First-principles data

amorphous SiO2 of ordinary density, built by bond switching, reaction Si-O + HBr → Si-Br + H-O of one molecule with one Si-O bond, at one 1.63 Å bond picked for a low product, with the attacked Si bonded to 4 O, and the leaving O to 2 Si at an angle of 133° to the bond, with the molecule beside it, before it reacts by r2SCAN+rVV10 (remark: the glass is a bond-switching model) → Bader effective charge of the Si being attacked 3.26 e, q_Bader(leaving O) -1.62 e, Bader charge on the Br atom of the molecule -0.18 e, net Bader charge on the transferring H 0.18 e